Computed values

* reaction Ru(chd)(CO)* → Ru(CO)* + chd* on Ru(0001), chd: 1,3-cyclohexadiene: rev-vdW-DF2 (remark: this method puts whole depositions too far uphill) reaction energy (each species adsorbed separately) 0.10 eV
* elementary step cyclo[CH₂CH₂CHCHCH]* → CpH* + H* over Mo(321): optB88-vdW//rev-vdW-DF2 (remark: not checked against measurements) reaction energy (each species adsorbed separately) -0.40 eV